Simulation summary

crystal; space group; system; theory; remark; result
bcc Mo(110)/TaN(111)/bcc Mo(110) junction with 7 atomic layers of N-terminated rock-salt TaN; -; films in order from the bottom, supercell of 6/5/6 surface cells, strained ≤ 0.9% to match, close-packed rows of each film at 19° then 19° to those of the film below; r²SCAN; "this method missed its lab check; an idealized interface"; W_adh between the lower Mo slab and TaN 2.50 J/m2
clean GaAs(110) surface; -; O atom (bonded to Ru, and to As and Ga of the surface) of intact adsorbed RuO4, surface coverage 0.74 nm⁻²; PBEsol ΔSCF on r²SCAN+rVV10 geometries; "its lab check passed, but had no case like this; partly dissociated, with a bond stretched by over 18%; a bond of the surface opens; less sure, as electrons probably drifted into a level that the hole pulls down"; O 1s binding energy (referenced to the vacuum level of the adsorbate-free surface, calibrated to one measured line) 536.00 eV
gaseous P(NH2)(NHtBu)2; -; name: aminobis(tert-butylamino)phosphine; G0W0@ωB97X-D3(BJ)//ωB97X-D3(BJ); -; "electron binding energy of occupied level 19, numbered downward from the highest with degenerate levels taken together 18.3 eV; electron binding energy of occupied level 20, numbered downward from the highest with degenerate levels taken together 19.4 eV"
H/Si(100)-(2×1) at 1 ML coverage (one H on each dimerized Si); -; gain peak (mostly the scissor of CH2 bonded to C and Si) in the infrared difference spectrum (after less before, reacting groups only, field normal to the surface, 20 cm-1 line width) of the step Si-H* + Si(nPr)Cl3 → Si-Si(nPr)Cl2* + HCl, simulation cell of 1.2 nm²; r²SCAN+rVV10; "not checked against measurements; the product may have lower forms"; per-cell gain in infrared absorption intensity, given as that of one equally tall line 1.1 km/mol
bare Ge(001)-2×1 surface; -; reaction In (adatom) + Ge (top layer) → In (top layer) + Ge (adatom) (an adatom's exchange into the top layer), surface supercell of 2.56 nm²; RPBE//r²SCAN+rVV10; "not checked against measurements; may be too high, as neighbouring dimers tilt alike at a saddle"; "ΔE‡ 1.11 eV; reverse activation energy 0.56 eV"
N2OSi2; Cmc21; nickel substituting for silicon (Ni_Si), charge -2, spin 1, about C1 symmetry, nucleus: Si with 1 O at 1.65 Å and 3 N at 1.65 to 1.75 Å, 3.04 Å from the atom with the most spin; HSE06; the isotropic part lacks core polarization; "²⁹Si isotropic hyperfine coupling constant 2.00 MHz; anisotropic HF interaction constant b for ²⁹Si (defined by A∥ = a + 2b) 0.42 MHz"
N2H4* dissociation to 2 NH2* on Mo(110) with 2.3 ethylcyclopentadienyl (EtCp) per nm²; -; A = 1.75 nm²; optB88-vdW//rev-vdW-DF2; "the same calculation in rev-vdW-DF2 missed its lab check on clean surfaces' barriers; any barrier to entering the layer is left out"; Ea,app (from the gas-phase reactant) -0.71 eV
CH3C(CH3)NCHCH(a) → CH3CCH3(a) + CHCHN(a) at the Al-terminated NiAl(100) surface; -; -; RPBE//rev-vdW-DF2; not checked against measurements; reaction energy at infinite separation of the adsorbed species -0.65 eV